Simulation summary

[r2SCAN] IrIn3 (Cmcm), Hg substituting for In (3-fold site), 1 in 18: lattice constant a = 3.989 Å, lattice constant b = 9.679 Å, lattice constant c = 8.658 Å, mean distance from the doped site to its 3 nearest neighbours = 2.912 Å, change in volume per atom = -0.106 %
[PET-OMat-S (machine-learned potential)] BaYCuSe3 (barium yttrium copper selenide) (P2_1/m, No. 11): volume = 27 Å³/atom
[r2SCAN] Cu3VSe2S2 (Cmm2, No. 35): energy of mixing from Cu3VSe4 and Cu3VS4 in the P-43m structure = -2.27 meV/atom
[PBEsol] Ni7RuSi12 (C222): volume = 13 Å³/atom
[LDA] TiCu4Al (Cmmm) (remark: doubtful: it includes the strain energy of another functional's geometry): energy of formation = -0.2 eV/atom
[optB88-vdW] BaMg2AuSi (barium magnesium gold silicide) (I4mm, No. 107), (100) face, film 4.5 angstroms in thickness (remark: doubtful): density of states within about 0.2 eV of the Fermi level = 0.702 states/eV per atom
[r2SCAN] Cu2CdSiS2Se2 (C2), Ga substituting for Cd, 1 in 4 (remark: doubtful): net spin moment of the cell = 0.111 μB, largest spin moment on one atom = 0.026 μB
[BLYP+D3] In2Se5 (indium selenide) (I4/m, No. 87), (100) face, film 7.3 angstroms in thickness: electron affinity = 3.7 eV
[HSE12s] RbCl3 (rubidium chloride) (P-1, No. 2), (100) face, film 22.0 angstroms in thickness (remark: doubtful: the run may have ended in a false, metastable or unconverged electronic or spin state): theoretical smallest direct gap = 3.784 eV
[r2SCAN+SOC] Pd4Ga3Ge (palladium gallium germanide) (R3, No. 146), V_Ge^{0}, 32-site supercell: density of states within about 0.4 eV of the Fermi level = 0.288 states/eV per atom
[r2SCAN] intermetallic Sc6AlSn (P4/mmm, No. 123), Cd_Sn, 1/4 substitution: density of states within about 0.4 eV of the Fermi level = 1.377 states/eV per atom
[r2SCAN] intermetallic CaHf2Ir2 (Fmmm, No. 69): density of states within about 0.4 eV of the Fermi level = 0.587 states/eV per atom